Simulation summary

Calculations on the reaction H2* → 2 H* on Al-terminated γ-TiAl(110) precovered with 11.0 Cl per nm² (1.37 nm² cell) with harmonic transition-state theory on RPBE//rev-vdW-DF2 (remark: the layer has a lower arrangement that the search missed; the barrier may be too high, as the path starts above the reactants' lowest state; the surface itself rearranges; counts from the reactant's rearranged layer; the top may be too high, as its layer is in a higher form than the reactant's; may include a further rebuilding of the surface; the layer is metastable; the saddle is mainly another motion than the bond's breaking) yield a log10 of the probability of reaction per impinging gas molecule at 300 °C, provided the layer does not block it of -18.8.